DFT results

According to r²SCAN, a Ga atom (bonded to 4 O; 2.93 Å from the defect) at an O vacancy holding two H (charge 0; as two H on metals; the missing O was bonded to 3 Ga; nearest metals Ga at 1.6 Å, Ga at 2.1 Å, Ga at 2.8 Å, Ga at 2.9 Å and Zn at 3.3 Å) in amorphous InGaZnO4 (cooled at 3 K/ps) (remark: not checked against measurements; a learned potential made the glass; includes a lasting rearrangement of the glass; with the core hole its sign may differ) has a ΔE$_B$(Ga 1s, initial state) with respect to the pristine-film Ga average of -0.14 eV and a Ga 1s binding energy shift in the initial-state approximation, relative to the same atom without the defect of -0.10 eV.